* ZnPbS₂ (space group I4̄2d): optPBE-vdW formation energy from the elements -0.67 eV/atom